Calculated properties

[optB88-vdW//rev-vdW-DF2] the reaction H2O* → OH* + H* on Al-terminated Ni2Al3(10-11) (remark: not checked against measurements): ΔE_rxn (species adsorbed separately) = -1.66 eV
[PBEsol on HSE06 geometries] zircon-type ZrSiO₄, N at the O position adjacent to F at the O position (N_O–F_O), charge +1, spin 1/2, about Cs symmetry, nucleus: Zr with 6 O at 2.05 to 2.25 Å, 1 N at 2.30 Å and 1 F at 2.34 Å, 2.3 Å from the atom with the most spin (remark: the isotropic part is numerically unsure by about 3 MHz; the isotropic part lacks core polarization): ⁹¹Zr isotropic hyperfine coupling constant = 7.02 MHz
[r2SCAN+rVV10] Be-Sn codoped zincblende AlN with 12.5% and 12.5% of the cations replaced, respectively, stress-free, one quasi-random Al36Be6Sn6N48 cell: ECN of Al = 4.0, average first-shell bond length of Al = 1.891 angstrom, ECN of Sn = 4.0, average first-shell bond length of Sn = 2.042 angstrom, ECN of Be = 3.9, average first-shell bond length of Be = 1.825 angstrom
[detailed balance with unit sticking on rev-vdW-DF2] CH₃NH₂ adsorbate on Pt(111) (remark: this method missed its lab check on binding energies): log10 of the desorption rate constant in s⁻¹ at 200 °C = 2.5, log10 of the desorption rate constant in s⁻¹ at 300 °C = 4.9, log10 of the desorption rate constant in s⁻¹ at 400 °C = 6.6
[PBEsol ΔSCF on r2SCAN+rVV10 geometries] α-cristobalite SiO2(101) with 2.4 OSiMe3 and 2.4 OH per nm², O atom (in COS; bonded to C, and to Si of the surface; accepting an H bond from O) of reacted COS (turned into C2H3OS (with CH3 from the slab, on Si)), coverage 0.61 per nm² (remark: its lab check passed, but had no case like this; one of several forms of this termination; other products may be lower): binding energy Eb of the oxygen 1s level with respect to the vacuum level of the surface without adsorbates (calibrated to one measured line) = 537.86 eV, O 1s relative binding energy (substrate line set to zero) = 0.63 eV
[RPBE//rev-vdW-DF2] reaction ScCp3* → Sc(cyclo[CCHCHCHCH])Cp2* + H* on Al/Sc-terminated Al3Sc(111) precovered with 3.4 C2H5 per nm², 2.03 nm² cell (remark: the layer rearranges into a higher form than its reference, and a lower one may exist; the surface itself rearranges; the reactant is unbound in this method, so this means little): intrinsic activation energy of the surface step, from the adsorbed reactant = 1.32 eV
[DFT-r2SCAN] crystalline BAs (F-43m) containing 6.25 C_B impurities per hundred B sites (2.3×10²¹ cm⁻³), periodic array of neutral dopants, at the undoped r2SCAN lattice, no spin-orbit coupling (remark: not checked against measurements): shift of the lowest split CBM level upon doping = -0.214 eV, fraction of conduction-band-edge spectral weight in the lowest of the split levels = 87 %, E(2nd-lowest split CBM level, doped) − E_CBM(undoped) = 0.644 eV, fraction of conduction-band-edge spectral weight in the second lowest of the split levels = 11 %
[r2SCAN+rVV10] ZrCp(NMe2)3 adsorbed on fluorinated bixbyite Y2O3(111), with 3.1 bridging F per nm², coverage 0.52 per nm², intact: shortest adsorbate–surface N–Y distance = 2.56 angstrom, shortest adsorbate–surface Zr–O distance = 2.17 angstrom, largest change in Zr–N bond distance upon adsorption = 0.179 angstrom, largest change in Zr–C bond distance upon adsorption = 0.131 angstrom, largest C-C bond length change, adsorbed minus free molecule = -0.018 angstrom
[DFT-r2SCAN] cerium-doped ZrO₂ in the polar Pca2_1 phase, Ce on 6.25% of cation sites, (111) film at +1% biaxial strain, one quasi-random Zr30Ce2O64 cell, uniform polarization reversal with oxygen crossing the cation planes, through Pbcm (remark: the same calculation in r2SCAN+rVV10 missed its lab check; real films switch at far lower fields): forward-switching intrinsic Ec, from the steepest gradient of the energy–polarization path = 14.5 MV/cm, intrinsic coercive field from the maximum slope of the switching path, backward = 14.6 MV/cm
[HSE06 ΔSCF on r2SCAN geometries] amorphous In-Ga-Zn-O (In:Ga:Zn = 3:1:1), Zn atom (neighbours O at 1.94, 1.97, 2.05 and 2.49 Å; H at 1.73 Å; nearest metal Ga at 2.87 Å; 1.73 Å from the defect) at an O vacancy holding two H (charge 0; as two H on metals; the missing O was bonded to 2 In and 1 Ga; nearest metals In at 1.8 Å, Ga at 2.0 Å, In at 2.9 Å, Zn at 3.1 Å and In at 3.3 Å) (remark: not checked against measurements; a learned potential made the glass; includes a lasting rearrangement of the glass): Zn 2p XPS binding energy shift vs. the mean over Zn atoms in the defect-free film = 0.05 eV
[HSE06 on r2SCAN geometries] a-InGaZnO₄ model prepared by cooling at 3 K/ps, Zn atom (bonded to 4 O at 1.92 to 2.16 Å), defect-free, quenched sample 6 (remark: such values missed their lab check; a learned potential made the glass): C_Q (e²qQ/h) of ⁶⁷Zn = -28.1 MHz
[DFT-r2SCAN] TiAl (P4/mmm), L10 structure, in uniaxial strain normal to (110), lateral lattice held (remark: past the first instability in r2SCAN): min. Ti-Al distance at max. stress (neighbors defined at zero strain) = 3.07 angstrom, d_max(Ti–Al) at peak stress over pairs that are neighbors at zero strain = 3.07 angstrom
[ωB97M-V//ωB97X-D3(BJ)] protolytic elimination of HCl from Rh(OH)₂Cl + H₂O to form Rh(OH)₃ in the gas phase: κ_Eck at 100 °C for the highest-lying TS = 1, κ_Eck at 200 °C for the highest-lying TS = 1, κ_Eck at 300 °C for the highest-lying TS = 1, κ_Eck at 400 °C for the highest-lying TS = 1
[r2SCAN+rVV10] GaN(10-10), with one OH on each top Ga and one H on each top N, after adsorbing 2.0 HCl per nm², 0.99 nm² cell (remark: from a provisional projection): mean ICOHP for Cl-Ga pairs where the added Cl binds to 1 Ga = -6.70 eV, mean ICOBI per Cl–Ga bond, added Cl with 1 Ga neighbors = 0.83
[r2SCAN on r2SCAN+rVV10 geometries] hydroxylated wurtzite ZnO(0001) (5.6 bridging OH/nm²), surface O atom (bonded to H and 2 Zn; 0.1 Å above the adsorbate-free surface's top heavy atom) beside the adsorbed product of the step OH* + AcOH → OAc* + H2O, coverage 0.92 per nm² (remark: the slab has an unscreened polarization field; the product may have lower forms): Bader effective charge of oxygen in the ground state = -1.25 e, Bader charge of O with the core hole (hole charge included) = -0.85 e
[optB88-vdW//rev-vdW-DF2] reaction RhCp(CO)2* → RhCp(CO)* + CO* on Rh(211) precovered with 7.3 CO per nm², 1.78 nm² cell (remark: the same calculation in rev-vdW-DF2 missed its lab check on clean surfaces' barriers): intrinsic activation energy of the surface step, from the adsorbed reactant = 0.14 eV, apparent activation barrier, referenced to the gas-phase reactant = -3.27 eV, change in apparent activation energy relative to the clean surface, both measured from the gas phase = 1.21 eV